First-principles data

In on Si's site near the interface of amorphous SiO<sub>2</sub> on amorphous InGaZnO<sub>4</sub> (model 2), 1.6 Å from interface 1 in a-SiO<sub>2</sub>, coordinated by 4 O | HSE06 (remark: one site in one model; shallow levels aren't counted) | stable charge state q for any E<sub>F</sub> in the a-InGaZnO<sub>4</sub> gap: -1 e